Simulation summary

At the rev-vdW-DF2 level, Ta(CH3)Cl2/TaSi2(10-12) (Si-terminated) (remark: the surface itself rearranges) shows a shortest Ta–Si bond length between adsorbate and surface of 2.59 Å, a nearest-neighbor distance from adsorbate Ta to surface Ta of 2.94 Å, a shortest C–Ta bond length between adsorbate and surface of 2.56 Å, a shortest H–Ta bond length between adsorbate and surface of 2.23 Å, a shortest Cl–Ta bond length between adsorbate and surface of 2.57 Å and an intra-adsorbate Ta–C bond length of 2.24 Å.